Compound; Symmetry; Theory; Remark; Dissociative adsorption barrier of gas-phase H2O (r2SCAN) [eV]
cubic HfTi3C4 (100); Pm-3m; DFT (r2SCAN); on the HfTiC2 side of (100), with the saddle 0.33 eV below the gas; 0.00